Computed values

| Crystal | Space group | Case | Theory | Remark | Result |
|---|---|---|---|---|---|
| ordered Sc0.5Al0.5N | R3m | - | B3LYP | - | calculated widest gap near the Fermi level 4.420 eV; calculated gap between filled and empty levels 4.420 eV |
| Zr2Ti3Ge4 | P21/c | - | SevenNet-0 (machine-learned potential) | - | formation energy -0.85 eV per atom |
| Ti2MoAl(110) surface | P4/mmm | slab thickness = 11.4 Å | r²SCAN | - | work function 4.55 eV |
| GaI2 | C2 | Br-for-I substitution (BrI) (site 2 of 2), 1 of 16 replaced | PET-OMAD-S (machine-learned potential) | - | substitution energy -0.42 eV |
| perovskite YFeO3(001) surface | - | slab thickness = 7.7 Å | r²SCAN | doubtful | surface energy 1.37 J/m² |
| MgHg2Te3 | Cmc21 | - | MACE-MPA-0 (machine-learned potential) | without LO-TO splitting | highest zone-center phonon 225 cm⁻¹ |
| WB2 | R-3m | (11-20) surface, 9.0 Å film | PET-OMat-S (machine-learned potential) | - | surface energy 2.97 J/m² |
| ilmenite-type ZnTiO3 | - | Au-for-Zn substitution (AuZn), 1 of 8 replaced | r²SCAN | - | lattice constant a 5.100 Å; lattice constant c 14.07 Å; mean distance from the doped site to its 6 nearest neighbours 2.264 Å; change in volume per atom 2.613 % |
| Pd9CuIn2 | P4/mmm | neutral In vacancy (VIn), supercell size: 24 atoms | PBEsol | - | density of states within about 0.4 eV of the Fermi level 0.940 states/eV per atom |
| WTi2SiC4 | Pm | - | r²SCAN+SOC | - | density of states within about 0.4 eV of the Fermi level 0.320 states/eV per atom |
| CuAuSn(110) surface | F-43m | slab thickness = 4.3 Å | r²SCAN | - | work function 4.33 eV |
| Ag4TaNb3O12 | Im-3m | - | MS1 | - | hole mass (harmonic mean over directions) 1.605 m_e |